{"compound": "an intermediate of the gas-phase ligand exchange MoO2Br2 + Al(N(CH3)2)3 → MoO2(N(CH3)2)Br + Al(N(CH3)2)2Br", "system": "singlet, with both the old and the new bonds", "method": "r²SCAN-D4//ωB97X-D3(BJ)", "remark": "not checked against measurements", "ΔH_298 with respect to the isolated reactants [kJ/mol]": -120.4}
{"compound": "bare Mo(110) versus β-Si₃N₄(0001) with 6.0 OH and 6.0 NH per nm²", "system": "initial uptake of MoCl5 after the inhibitor ethanol (100 Pa; a full layer wherever it stays), precursor supplied at 10 Pa", "method": "transition-state theory on r²SCAN+rVV10 (no better than guessing on published processes)", "remark": "this method missed its lab check on sticking probabilities; first steps on ideal surfaces, not a film's selectivity; the slab has a lower form; this approach missed its lab check on selectivity; uptake on Mo(110) is rough; uptake on hydroxylated Si3N4 may be too high", "log10 of the uptake rate on Mo(110) over that on hydroxylated Si₃N₄ at 400 °C": 4.8, "log10 of the uptake rate on Mo(110) over that on hydroxylated Si₃N₄ at 550 °C": 4.7}
{"compound": "cubic Y₂O₃", "space_group": "Ia-3", "system": "O vacancy (VO), net magnetization 1 μB (q = +1), 0 μB (q = 0)", "method": "HSE", "remark": "the host also self-traps holes; such values missed their lab check", "photoluminescence linewidth at 0 K for recombination of a valence-band hole with the defect in charge state 0 [eV]": 0.47}
{"compound": "nitrogen interstitial in the subsurface region of RuAl(100) (Al-terminated)", "system": "N coverage of 1.4 atoms/nm², most favorable site 2.15 to 4.3 Å beneath the surface", "method": "rev-vdW-DF2", "remark": "this method missed its lab check on pure metals", "formation energy of absorbed N from gas-phase NH₃ with 3/2 H₂(g) as by-product (negative means exothermic) [eV]": 1.26, "ΔE relative to on-surface N [eV]": 1.10}
{"compound": "gas-phase ion-pair formation e⁻ + Hf(NEtMe)4 → Hf(NEtMe)3⁺ (rearranged) + NEtMe⁻ + e⁻", "method": "B2GP-PLYP-D3(BJ)//ωB97X-D3(BJ)", "remark": "not checked against measurements", "reaction threshold energy from thermochemistry at 0 K [eV]": 8.38}
{"compound": "amorphous WO₃, OH coverage 4.1 nm⁻² (native WOx model)", "system": "bis(ethylcyclopentadienyl)ruthenium adsorbed on a full inhibitor layer of (dimethylamino)trimethylsilane (bound by SiMe3(NMe2) + H* → SiC3H9* + C2H7N; 2.7 per nm²), less one molecule per cell,, lateral cell area: 1.46 nm²", "method": "transition-state theory on r²SCAN+rVV10", "remark": "not checked against measurements; one patch of a glass that a learned potential made; with estimated vibrations", "Arrhenius E_a for molecular desorption at 250 °C [eV]": 0.78, "log10 of the pre-exponential for desorption of the adsorbed molecule without reaction, in s⁻¹, at 250 °C": 18.2, "lg(k_des/s⁻¹), molecular desorption, T = 150 °C": 8.9, "lg(k_des/s⁻¹), molecular desorption, T = 250 °C": 10.7, "lg(k_des/s⁻¹), molecular desorption, T = 350 °C": 11.9}
{"compound": "C at the coincidence interface of Cu(111) with C-terminated 3C-SiC(-1-1-1)", "system": "one solute atom per 0.72 nm², matched at 13:9 surface cells, rotated by 13.9°, SiC strained by -1.4% and -1.4%", "method": "RPBE", "remark": "the same calculation in r2SCAN missed its lab check; an idealized interface, with no sites tried inside the SiC; includes a transfer of charge that parted faces wouldn't have", "solute-induced change in the work of separation per solute atom in the Rice-Wang model, solute on the SiC side after fracture (negative = embrittling) [eV]": -0.41}
{"compound": "the gas-phase dissociation Ir(hfac)(CO)⁻ → Ir(hfac)⁻ + CO", "system": "hfac: hexafluoroacetylacetonato", "method": "ωB97M-V//ωB97X-D3(BJ)", "remark": "not checked against measurements; spin-contaminated", "dissociation energy D_0 [eV]": 3.49}